TaTi2O6 (P42/mnm), (001) surface, 8.9 Å film by DFT-HSE06 → CBM depth below vacuum 3.2 eV
BaTa₂O₆(112̄0) (P3̄1m), 10.7 Å film by DFT-r2SCAN → surface energy σ 0.9 J/m²
Ti₃CrN₄ (R3̄m) by DFT-PBEsol → computed energy gap 0.0 eV
Fe₅Co(112̄0) (P3̄m1), 7.9 Å film by DFT-PBEsol → computed energy gap 0.0 eV
CdCN₂ (R3̄m), Mn at the Cd position (Mn_Cd), 1 in 13 by r2SCAN+rVV10 → total magnetic moment per cell 5 μ_B, maximum site-projected spin moment 4.387 μ_B
ordered Cu₂CdSiTe₃.₅Se₀.₅ (P1) by DFT-PBEsol → electronic density of states near the Fermi level (within about 0.4 eV) 0.248 states/eV per atom, mixing energy relative to Cu₂CdSiTe₄ and Cu₂CdSiSe₄ in the Aem2 structure 6.494 meV atom⁻¹
Pt₂Ga₂Al (P3̄m1) by PET-OMAD-S (machine-learned potential) → K_0 142 GPa
CdHg₅STe₅ (Cm), neutral Hg monovacancy (V_Hg) (site 4 of 5), 36-atom cell by DFT-r2SCAN → mean outward displacement of first-shell atoms from the defect site -0.283 Å, maximum atomic displacement in the host lattice 0.337 Å